First-principles data

Compound, Space group, Method, Modulus of elasticity in shear [GPa], Young's modulus E [GPa], Poisson's ratio ν, Density [g/cc], Bulk modulus of elasticity [GPa], A^U
La4PSeS2, P2/m, r2SCAN+rVV10, 44.5, 113, 0.27, 5.71, 81.4, 1.7
La3 Mg1 Pt1, No. 12, r²SCAN, 8.4, 23.3, 0.39, 6.91, 33.6, 11
Ag2 Ge1 Te3, No. 36, r2SCAN+rVV10, 13.5, 36.9, 0.37, 6.04, 46.1, 0.31
C1 Ge1 Ti1 V1, No. 187, r²SCAN, 108, 270, 0.24, 6.10, 175, 0.40